Relaxed structures from a DFT study of As on Ga's site at the Ga core of the 90° Shockley partial in GaP (F-43m)

They can include metastable forms and reference structures, such as a clean host or a free molecule. Learned potentials proposed many of the starting structures, and made any amorphous part.

The defect in the dipole's cell (AsGa287P288, charge +2), relaxed in r2SCAN:
576
Lattice="18.8726 -18.9398 0.0166 21.1277 18.9398 -0.0294 0 0 15.4207" pbc="T T T"
Ga 21.825 -15.363 0.021
P 15.067 -13.009 0.009
Ga 17.298 -12.216 0.011
P 10.557 -9.856 0.02
P 17.274 -9.852 0.008
Ga 19.504 -9.066 0.008
P 19.545 -6.704 0.007
P 26.159 -6.722 0.002
Ga 28.376 -5.965 0.022
Ga 8.262 -5.885 0.012
Ga 15.104 -5.902 0.001
Ga 21.775 -5.917 0.004
P 21.9 -3.552 0.002
P 28.438 -3.598 0.016
P 8.177 -3.511 0.007
P 15.232 -3.54 -0.002
Ga 3.655 -2.755 0.013
Ga 17.505 -2.755 0.002
Ga 24.129 -2.757 -0.006
P 3.328 -0.394 0.037
P 17.836 -0.405 0.003
Ga 7.596 0.44 0.031
P 34.075 2.716 0.002
P 7.337 2.797 -0.003
P 20.34 2.76 -0.002
P 13.819 2.887 0.004
Ga 16.017 3.612 0.006
Ga 22.581 3.563 -0.006
Ga 36.298 3.568 -0.014
P 22.685 5.924 -0.002
P 29.43 5.866 0.032
P 16.077 5.952 0.009
Ga 11.683 6.723 -0.011
Ga 18.285 6.724 0
Ga 24.924 6.704 0.002
Ga 31.674 6.688 -0.001
P 11.671 9.055 -0.007
P 18.298 9.076 0.003
P 24.956 9.073 -0.002
Ga 13.881 9.815 0.029
Ga 20.508 9.869 -0.006
Ga 27.191 9.862 0.008
P 20.466 12.231 -0.012
P 27.164 12.237 -0.008
Ga 16.049 12.945 -0.007
Ga 22.68 13.021 -0.014
Ga 18.12 16.15 -0.024
Ga 29.413 3.475 0.088
P 13.851 12.16 0.069
Ga 30.658 -2.896 0.225
Ga 13.403 0.589 0.242
P 31.259 -0.601 0.749
Ga 11.184 0.594 1.328
P 33.325 -0.601 1.639
P 11.779 -3.433 1.798
P 10.559 2.832 1.843
P 16.318 -16.168 1.931
Ga 18.531 -15.365 1.936
P 18.424 -13.009 1.933
P 25.041 -12.977 1.915
Ga 13.908 -12.25 1.939
Ga 20.639 -12.217 1.935
P 13.907 -9.863 1.934
P 20.611 -9.86 1.931
P 27.219 -9.856 1.919
Ga 16.153 -9.066 1.938
Ga 22.827 -9.073 1.929
Ga 29.441 -9.137 1.932
Ga 9.436 -9.028 1.95
P 29.432 -6.805 1.937
P 16.196 -6.694 1.942
P 22.859 -6.716 1.929
P 9.448 -6.627 1.936
Ga 18.444 -5.912 1.936
Ga 25.074 -5.94 1.927
Ga 11.711 -5.824 1.876
P 25.168 -3.578 1.922
P 4.822 -3.53 1.944
P 18.574 -3.548 1.941
Ga 33.749 -2.923 1.931
Ga 20.824 -2.751 1.927
Ga 27.381 -2.825 1.937
Ga 14.136 -2.698 1.906
P 27.706 -0.464 1.867
P 21.147 -0.397 1.908
Ga 23.412 0.405 1.858
Ga 37.755 0.415 1.883
P 4.063 2.768 1.918
P 17.048 2.762 1.931
P 23.699 2.758 1.911
Ga 32.832 3.436 1.93
Ga 25.979 3.523 1.919
Ga 6.224 3.623 1.909
Ga 19.264 3.559 1.929
Ga 12.725 3.681 1.909
P 32.79 5.841 1.918
P 19.364 5.919 1.928
P 26.054 5.897 1.924
P 12.769 6.002 1.931
Ga 14.988 6.722 1.937
Ga 21.584 6.717 1.926
Ga 8.366 6.751 1.885
P 21.614 9.081 1.924
P 28.333 9.068 1.936
Ga 17.192 9.847 1.932
Ga 23.839 9.872 1.924
P 17.15 12.2 1.93
P 23.81 12.24 1.917
Ga 19.346 13.003 1.918
Ga 26.037 13.04 1.923
P 19.233 15.363 1.903
Ga 21.424 16.17 1.899
P 21.116 18.533 1.889
Ga 31.628 -6.056 2.041
Ga 7.051 -2.691 1.976
P 14.643 -0.382 1.982
Ga 4.441 0.417 1.968
Ga 16.844 0.401 1.955
Ga 28.309 6.674 1.963
P 14.988 9.062 1.952
P 6.731 -0.329 2.066
P 30.487 2.655 2.066
P 31.586 -3.718 2.173
Ga 29.857 0.365 2.378
P 11.325 -0.356 3.535
Ga 26.6 0.383 3.747
Ga 34.296 0.389 3.71
P 12.814 -6.631 3.836
Ga 24.12 -2.77 3.847
Ga 10.751 -2.649 3.772
P 3.298 -0.405 3.848
P 24.393 -0.411 3.822
P 36.596 -0.413 3.751
Ga 1.066 0.408 3.831
P 34.046 2.738 3.835
P 13.75 2.766 3.818
P 7.282 2.885 3.838
Ga 22.594 3.558 3.843
Ga 36.292 3.555 3.821
Ga 9.475 3.667 3.782
P 22.697 5.924 3.848
P 9.469 6 3.799
Ga 24.937 6.713 3.849
P 24.975 9.089 3.847
P 20.456 12.216 3.845
P 27.217 12.29 3.844
Ga 22.667 13.009 3.841
P 22.549 15.37 3.829
Ga 18.122 16.171 3.822
P 19.641 -16.172 3.86
Ga 21.84 -15.369 3.865
P 15.064 -13.021 3.86
P 21.741 -13.016 3.86
Ga 17.297 -12.225 3.859
Ga 23.942 -12.223 3.857
P 10.556 -9.862 3.871
P 17.276 -9.861 3.86
P 23.909 -9.876 3.857
Ga 19.506 -9.072 3.858
Ga 26.115 -9.109 3.85
Ga 12.791 -9.026 3.854
P 26.117 -6.772 3.856
P 19.548 -6.711 3.859
Ga 28.337 -6.09 3.864
Ga 15.082 -5.874 3.866
Ga 21.775 -5.922 3.857
Ga 8.332 -5.776 3.87
P 28.329 -3.77 3.852
P 21.896 -3.56 3.853
P 34.839 -3.62 3.875
P 15.182 -3.503 3.877
P 8.353 -3.356 3.87
Ga 3.627 -2.767 3.859
Ga 17.477 -2.738 3.866
P 17.832 -0.391 3.916
Ga 13.538 0.391 3.892
Ga 20.09 0.404 3.867
P 27.074 2.714 3.871
P 20.352 2.76 3.852
Ga 15.961 3.549 3.852
P 16.049 5.908 3.862
P 29.424 5.86 3.917
Ga 18.263 6.696 3.855
Ga 31.674 6.679 3.854
Ga 11.676 6.751 3.855
P 11.667 9.082 3.859
P 18.286 9.053 3.856
Ga 13.889 9.805 3.887
Ga 20.496 9.855 3.852
Ga 27.215 9.898 3.856
P 13.869 12.14 3.926
Ga 16.049 12.962 3.864
Ga 29.398 3.469 3.984
Ga 30.444 -2.923 4.103
Ga 7.729 0.581 4.093
P 29.876 -0.615 4.646
Ga 9.947 0.581 5.162
P 27.801 -0.608 5.514
P 33.419 -0.466 5.686
Ga 37.719 0.404 5.692
P 10.526 2.822 5.682
Ga 12.731 3.582 5.749
Ga 8.371 6.741 5.738
P 21.111 18.54 5.72
P 16.293 -16.175 5.781
Ga 18.514 -15.375 5.783
P 18.415 -13.016 5.789
P 25.041 -12.98 5.796
Ga 13.942 -12.211 5.788
Ga 20.631 -12.224 5.786
P 20.604 -9.867 5.789
P 27.221 -9.86 5.777
P 13.923 -9.837 5.778
Ga 16.165 -9.058 5.785
Ga 22.82 -9.084 5.787
Ga 29.437 -9.117 5.803
Ga 9.436 -9.032 5.799
P 29.431 -6.782 5.812
P 16.207 -6.693 5.781
P 22.847 -6.729 5.788
P 9.447 -6.631 5.795
Ga 25.062 -5.966 5.786
Ga 18.452 -5.912 5.785
Ga 11.705 -5.82 5.781
P 4.795 -3.558 5.778
P 18.583 -3.552 5.782
P 25.134 -3.613 5.784
P 11.759 -3.426 5.779
Ga 27.343 -2.916 5.763
Ga 20.831 -2.755 5.782
Ga 33.73 -2.831 5.787
Ga 7.01 -2.707 5.775
Ga 14.087 -2.68 5.824
P 21.155 -0.402 5.789
Ga 4.281 0.409 5.806
Ga 16.692 0.407 5.836
Ga 23.387 0.415 5.768
P 4.057 2.772 5.778
P 17.028 2.758 5.785
P 23.682 2.767 5.78
Ga 19.257 3.548 5.777
Ga 32.916 3.544 5.801
Ga 6.23 3.618 5.775
Ga 25.946 3.55 5.774
P 12.756 5.933 5.765
P 19.359 5.911 5.781
P 26.044 5.917 5.784
P 32.839 5.912 5.779
Ga 14.969 6.697 5.79
Ga 21.582 6.706 5.776
Ga 28.295 6.698 5.819
P 14.981 9.043 5.81
P 21.611 9.07 5.777
P 28.328 9.083 5.791
Ga 17.188 9.829 5.783
Ga 23.836 9.858 5.774
P 17.154 12.181 5.781
P 23.8 12.224 5.767
Ga 19.344 13.006 5.77
Ga 26.024 13.02 5.764
P 19.229 15.37 5.755
Ga 21.422 16.175 5.753
Ga 31.636 -6.045 5.865
P 31.604 -3.704 5.949
P 6.467 -0.389 5.856
P 14.393 -0.328 5.944
P 30.683 2.703 5.925
Ga 31.282 0.408 6.229
P 9.792 -0.376 7.377
Ga 10.407 -2.675 7.617
P 24.547 -0.409 7.633
Ga 26.852 0.387 7.583
Ga 34.529 0.374 7.567
Ga 9.499 3.645 7.612
P 19.626 -16.173 7.715
Ga 21.82 -15.363 7.702
P 15.067 -13.01 7.718
P 21.742 -13.008 7.716
Ga 17.297 -12.216 7.718
Ga 23.943 -12.203 7.714
P 10.557 -9.856 7.728
P 17.274 -9.852 7.717
P 23.924 -9.853 7.718
Ga 19.503 -9.066 7.715
Ga 26.137 -9.077 7.706
Ga 12.799 -9.049 7.71
P 12.84 -6.667 7.689
P 19.545 -6.704 7.717
P 26.159 -6.724 7.715
Ga 28.375 -5.966 7.733
Ga 8.261 -5.883 7.724
Ga 15.102 -5.901 7.712
Ga 21.774 -5.916 7.715
P 21.899 -3.552 7.712
P 28.438 -3.599 7.727
P 34.83 -3.648 7.701
P 8.175 -3.511 7.716
P 15.23 -3.54 7.707
Ga 3.645 -2.761 7.711
Ga 17.502 -2.754 7.713
Ga 24.129 -2.756 7.705
P 17.832 -0.405 7.718
P 36.734 -0.422 7.652
Ga 1.025 0.404 7.713
Ga 7.607 0.414 7.732
Ga 20.067 0.404 7.699
P 27.111 2.734 7.676
P 34.074 2.715 7.711
P 7.341 2.779 7.679
P 20.338 2.759 7.709
P 13.818 2.886 7.703
Ga 16.015 3.61 7.712
Ga 22.58 3.562 7.705
Ga 36.297 3.568 7.694
P 22.684 5.923 7.709
P 29.43 5.866 7.742
P 9.466 5.976 7.658
P 16.076 5.95 7.718
Ga 11.68 6.718 7.687
Ga 18.284 6.722 7.71
Ga 24.924 6.703 7.713
Ga 31.674 6.688 7.708
P 11.67 9.052 7.701
P 18.297 9.074 7.714
P 24.955 9.071 7.708
Ga 13.88 9.814 7.737
Ga 20.506 9.866 7.704
Ga 27.19 9.861 7.718
P 20.462 12.228 7.7
P 27.163 12.235 7.7
Ga 16.048 12.944 7.703
Ga 22.675 13.017 7.694
P 22.56 15.38 7.684
Ga 18.119 16.15 7.686
P 3.278 -0.404 7.753
Ga 29.414 3.475 7.798
P 13.851 12.159 7.779
Ga 30.658 -2.896 7.935
Ga 13.414 0.588 7.942
P 31.26 -0.602 8.458
Ga 11.177 0.608 8.973
P 33.326 -0.602 9.349
P 11.774 -3.421 9.502
P 10.567 2.837 9.518
P 16.313 -16.168 9.642
Ga 18.525 -15.362 9.643
P 18.42 -13.007 9.643
P 25.047 -13.009 9.638
Ga 13.908 -12.25 9.648
Ga 20.632 -12.214 9.639
P 13.908 -9.863 9.642
P 20.609 -9.858 9.64
P 27.218 -9.871 9.63
Ga 16.152 -9.067 9.647
Ga 22.825 -9.071 9.641
Ga 29.439 -9.144 9.64
P 29.43 -6.811 9.648
P 22.858 -6.715 9.641
P 9.452 -6.632 9.643
Ga 18.444 -5.913 9.646
Ga 25.074 -5.94 9.638
Ga 11.712 -5.818 9.588
P 25.168 -3.579 9.633
Ga 33.748 -2.924 9.642
Ga 27.381 -2.825 9.648
Ga 14.135 -2.705 9.616
Ga 20.824 -2.75 9.637
P 27.707 -0.465 9.577
P 21.147 -0.396 9.619
Ga 23.412 0.406 9.569
Ga 37.738 0.413 9.598
P 4.04 2.784 9.626
P 17.045 2.761 9.64
P 23.699 2.759 9.622
Ga 32.832 3.436 9.64
Ga 25.979 3.523 9.629
Ga 6.216 3.584 9.561
Ga 19.264 3.558 9.64
Ga 12.735 3.684 9.606
P 32.79 5.84 9.628
P 19.363 5.918 9.638
P 26.055 5.897 9.634
P 12.768 6.003 9.635
Ga 8.37 6.734 9.583
Ga 14.988 6.722 9.645
Ga 21.584 6.717 9.637
P 21.614 9.081 9.634
P 28.334 9.067 9.646
Ga 17.19 9.845 9.643
Ga 23.84 9.872 9.633
P 17.147 12.198 9.641
P 23.81 12.242 9.626
Ga 19.344 13.001 9.629
Ga 26.038 13.04 9.628
P 19.229 15.361 9.615
Ga 21.418 16.168 9.609
P 21.092 18.53 9.606
Ga 9.439 -9.033 9.659
P 16.196 -6.694 9.651
P 4.818 -3.522 9.652
P 18.574 -3.548 9.65
Ga 7.061 -2.73 9.692
P 14.633 -0.387 9.695
Ga 4.337 0.442 9.677
Ga 16.839 0.4 9.672
Ga 28.309 6.673 9.674
P 14.986 9.061 9.661
Ga 31.626 -6.059 9.75
P 6.643 -0.331 9.78
P 30.488 2.655 9.776
P 31.585 -3.721 9.883
Ga 29.858 0.364 10.087
P 11.278 -0.349 11.235
Ga 34.29 0.388 11.423
P 12.816 -6.633 11.544
Ga 10.761 -2.662 11.487
P 24.395 -0.411 11.531
P 36.588 -0.415 11.467
Ga 1.034 0.412 11.546
Ga 26.601 0.383 11.456
P 34.044 2.738 11.546
P 13.746 2.77 11.525
Ga 9.51 3.636 11.45
Ga 36.29 3.556 11.533
P 9.458 5.971 11.511
P 22.547 15.37 11.539
Ga 18.118 16.169 11.533
P 19.634 -16.169 11.571
Ga 21.824 -15.349 11.572
P 15.063 -13.021 11.57
P 21.733 -13.004 11.57
Ga 17.294 -12.224 11.57
Ga 23.939 -12.228 11.563
P 10.558 -9.865 11.581
P 17.275 -9.861 11.57
P 23.909 -9.881 11.566
Ga 19.504 -9.072 11.569
Ga 26.116 -9.114 11.559
Ga 12.792 -9.029 11.563
P 26.117 -6.776 11.566
P 19.548 -6.712 11.569
Ga 28.337 -6.092 11.574
Ga 15.085 -5.876 11.577
Ga 21.774 -5.919 11.566
Ga 8.336 -5.803 11.578
P 28.329 -3.772 11.562
P 21.895 -3.558 11.562
P 34.836 -3.624 11.586
P 15.185 -3.505 11.586
P 8.369 -3.37 11.574
Ga 3.624 -2.769 11.57
Ga 24.12 -2.769 11.557
Ga 17.48 -2.74 11.577
P 3.263 -0.409 11.565
P 17.831 -0.391 11.629
Ga 13.536 0.398 11.598
Ga 20.09 0.404 11.578
P 27.074 2.714 11.581
P 20.352 2.761 11.563
P 7.284 2.852 11.556
Ga 15.966 3.55 11.563
Ga 22.594 3.558 11.554
P 16.048 5.908 11.571
P 22.697 5.925 11.559
P 29.425 5.859 11.627
Ga 11.672 6.736 11.559
Ga 18.264 6.696 11.565
Ga 24.937 6.713 11.559
Ga 31.675 6.676 11.564
P 11.659 9.069 11.568
P 18.287 9.053 11.566
P 24.976 9.09 11.557
Ga 13.883 9.798 11.596
Ga 20.497 9.855 11.562
Ga 27.215 9.895 11.566
P 13.865 12.134 11.636
P 20.456 12.217 11.556
P 27.216 12.291 11.553
Ga 16.046 12.958 11.575
Ga 22.668 13.009 11.551
As 7.742 0.554 11.705
Ga 29.399 3.468 11.695
Ga 30.444 -2.924 11.813
P 29.877 -0.616 12.356
Ga 10.332 0.601 13.099
P 27.802 -0.608 13.223
P 33.417 -0.467 13.399
Ga 37.713 0.404 13.408
P 10.526 2.882 13.413
P 21.105 18.54 13.441
P 16.293 -16.175 13.492
Ga 18.513 -15.372 13.499
P 18.412 -13.014 13.501
P 25.045 -12.994 13.493
Ga 13.942 -12.213 13.499
Ga 20.627 -12.221 13.503
P 20.602 -9.865 13.499
P 27.221 -9.867 13.486
P 13.924 -9.839 13.488
Ga 16.166 -9.059 13.496
Ga 22.818 -9.08 13.493
Ga 29.436 -9.121 13.514
Ga 9.438 -9.038 13.509
P 29.429 -6.785 13.522
P 16.209 -6.694 13.492
P 22.846 -6.726 13.495
P 9.45 -6.637 13.507
Ga 25.062 -5.965 13.494
Ga 18.454 -5.913 13.495
Ga 11.711 -5.833 13.49
P 18.585 -3.554 13.493
P 25.134 -3.612 13.493
P 4.809 -3.536 13.49
P 11.769 -3.434 13.488
Ga 27.343 -2.916 13.472
Ga 20.832 -2.754 13.492
Ga 33.729 -2.832 13.498
Ga 7.043 -2.731 13.466
Ga 14.097 -2.68 13.535
P 21.158 -0.402 13.498
P 6.499 -0.345 13.481
Ga 4.262 0.442 13.486
Ga 16.691 0.409 13.547
Ga 23.389 0.416 13.477
P 4.042 2.791 13.485
P 17.027 2.76 13.497
P 23.683 2.768 13.49
Ga 19.259 3.549 13.488
Ga 32.915 3.543 13.513
Ga 6.218 3.605 13.533
Ga 12.772 3.604 13.466
Ga 25.947 3.55 13.484
P 12.756 5.945 13.479
P 19.36 5.913 13.492
P 26.044 5.917 13.494
P 32.839 5.911 13.49
Ga 8.374 6.733 13.454
Ga 14.975 6.701 13.502
Ga 21.584 6.709 13.486
Ga 28.295 6.697 13.529
P 14.98 9.045 13.52
P 21.615 9.075 13.487
P 28.328 9.082 13.501
Ga 17.189 9.83 13.494
Ga 23.841 9.864 13.485
P 17.154 12.181 13.492
P 23.808 12.235 13.477
Ga 19.345 13.006 13.481
Ga 26.035 13.029 13.477
P 19.229 15.37 13.465
Ga 21.422 16.176 13.466
Ga 31.635 -6.047 13.576
P 30.682 2.702 13.636
P 31.603 -3.706 13.66
P 14.383 -0.324 13.654
Ga 31.28 0.407 13.941
P 9.784 -0.403 15.134
Ga 10.423 -2.72 15.334
P 24.548 -0.409 15.343
Ga 26.852 0.387 15.293
Ga 34.528 0.374 15.28
P 19.632 -16.173 15.425
P 21.743 -13.008 15.426
Ga 23.942 -12.197 15.42
P 23.924 -9.849 15.417
Ga 12.8 -9.053 15.42
Ga 26.137 -9.075 15.414
P 12.843 -6.673 15.4
P 34.831 -3.647 15.411
P 36.733 -0.422 15.367
Ga 1.056 0.406 15.416
Ga 20.071 0.405 15.407
P 27.111 2.734 15.386
Ga 9.495 3.658 15.381
P 9.466 5.985 15.38
P 22.568 15.385 15.393
